Calculated properties

[DFT (LDA)] tripotassium arsenide [P6_3/mmc]: calculated energy separation between the highest filled and lowest empty states = 0.057 eV
[PBE+D3(BJ)] 1T-titanium(IV) selenide [P-3m1], sheet, number of layers: 1: average nearest-neighbor distance = 2.548 Å, geometric thickness (center to center of the outermost atoms) = 3.134 Å, unit-cell edge length a = 3.480 Å
[DFT (LDA)] WMo3Se2Te6, sheet: ΔH_f = -0.2 eV per atom
[DFT (PBEsol)] Sc2Ge2S5, As substituting for S (next to 3 Sc) in a sheet, 1 in 20 (remark: doubtful: the moment doesn't fit the electron count, so bands are partly filled on this k-mesh): net spin magnetisation per cell = 0.778 μB, maximum atom-resolved spin moment = 0.199 μB
[DFT (PBEsol)] Ba4S3O [Pm-3m]: hole effective mass m_h* harmonically averaged over directions = 1.201 m0, G_Hill = 27.93 GPa, Young's modulus (Voigt–Reuss–Hill average) = 70.64 GPa, highest zone-center phonon frequency of the computed cell = 193.3 cm⁻¹, ν_VRH = 0.265, polycrystalline longitudinal sound velocity = 4.329 km s⁻¹
[PET-MAD-S 1.6 (machine-learned potential)] PdSn [Pnma], (100) surface, 12.2 Å film: γ_surf = 1.2 J/m2
[DFT (LDA)] SnGe4SeTe4 [Cm], P substituting for Te (site 1 of 4), substituted fraction x = 1/12 (remark: doubtful: it includes the strain energy of another functional's geometry): energy of substitution = 0.7 eV
[DFT (PBEsol)] Ti2CN [P4/mmm]: cell volume per atom = 10 A^3/atom
[DFT (PBEsol)] B2 iron rhodium [Pm-3m]: net spin moment = 2.1 μB/atom [experiment: saturation moment per atom 1.85 μB (CsCl-type, polycrystal, 52.0 at.% Rh; high-temperature ferromagnetic phase, extrapolated to 0 K, magnetization)]
[PBE+D3(BJ)] Pt2Sn2S7Se [Cm]: ΔH_f = -0.5 eV per atom
[DFT (PBEsol)] GaAlO3 [R3c], Zn substituting for Ga, 1 in 8: unit-cell edge length a = 4.896 Å, c-axis length = 13.22 Å, ⟨d_NN⟩ (dopant site, 6-fold coordination) = 2.066 Å, relative change in volume per atom = 0.411 %
[optB88-vdW] W3NbS4Te4 [Pm] (remark: doubtful): density of electronic states g(E) within roughly 0.4 eV on either side of the Fermi level = 0.298 states/eV per atom